Calculated properties

hexagonal RuBe3 (space group P63/mmc)
functional: isotropic Eliashberg theory in r²SCAN
isotropic Eliashberg T_c (r2SCAN): 6.0 K

La5AcIn2 (space group I4/mmm)
functional: isotropic Eliashberg theory in r²SCAN
isotropic Eliashberg T_c (r2SCAN): 13.8 K

orthorhombic Ba3SrPb3Si (space group Imm2)
functional: isotropic Eliashberg theory in r²SCAN
isotropic Eliashberg T_c (r2SCAN): 0.0 K

cubic NaPdH3 (space group Pm-3m)
functional: isotropic Eliashberg theory in r²SCAN
isotropic Eliashberg T_c (r2SCAN): 0.2 K

NaCl-type LaO
functional: isotropic Eliashberg theory in r²SCAN
isotropic Eliashberg T_c (r2SCAN): 12.5 K

tetragonal Ba4HgGa (space group P4/mmm)
functional: isotropic Eliashberg theory in r²SCAN
isotropic Eliashberg T_c (r2SCAN): 0.0 K

orthorhombic Li2PtH3 (space group Immm)
functional: isotropic Eliashberg theory in r²SCAN
isotropic Eliashberg T_c (r2SCAN): 0.1 K

tetragonal Nb4CoZn (space group P4/mcc)
functional: isotropic Eliashberg theory in r²SCAN
isotropic Eliashberg T_c (r2SCAN): 5.3 K

cubic MgTiRhIr (space group F-43m)
functional: isotropic Eliashberg theory in r²SCAN
isotropic Eliashberg T_c (r2SCAN): 0.0 K

cubic Sc6TlPbC2 (space group Fm-3m)
functional: isotropic Eliashberg theory in r²SCAN
isotropic Eliashberg T_c (r2SCAN): 0.0 K

tetragonal Y2ON (space group I41/amd)
functional: isotropic Eliashberg theory in r²SCAN
isotropic Eliashberg T_c (r2SCAN): 0.9 K

cubic LiSn (space group I213)
functional: isotropic Eliashberg theory in r²SCAN
isotropic Eliashberg T_c (r2SCAN): 2.3 K

orthorhombic LaCu3Al2 (space group Cmmm)
functional: isotropic Eliashberg theory in r²SCAN
isotropic Eliashberg T_c (r2SCAN): 0.0 K

α2-Ti3Al
functional: isotropic Eliashberg theory in r²SCAN
isotropic Eliashberg T_c (r2SCAN): 0.0 K

BaLa7Bi8 (space group Fm-3m)
functional: isotropic Eliashberg theory in r²SCAN
isotropic Eliashberg T_c (r2SCAN): 0.0 K

AcRu2In2B (space group P4/mmm)
functional: isotropic Eliashberg theory in r²SCAN
isotropic Eliashberg T_c (r2SCAN): 0.0 K

Th4Si3Te2 (space group P-3m1)
functional: isotropic Eliashberg theory in r²SCAN
isotropic Eliashberg T_c (r2SCAN): 0.0 K

tetragonal Lu2NiPd (space group P4/mmm)
functional: isotropic Eliashberg theory in r²SCAN
isotropic Eliashberg T_c (r2SCAN): 0.0 K

hexagonal LaRh3B2 (space group P6/mmm)
functional: isotropic Eliashberg theory in r²SCAN
isotropic Eliashberg T_c (r2SCAN): 6.5 K
lab value: superconducting temperature 2.82 K (CaCu5 type)

cubic PdGaGe (space group F-43m)
functional: isotropic Eliashberg theory in r²SCAN
isotropic Eliashberg T_c (r2SCAN): 2.9 K

cubic La4Bi3Te (space group Pm-3m)
functional: isotropic Eliashberg theory in r²SCAN
isotropic Eliashberg T_c (r2SCAN): 0.0 K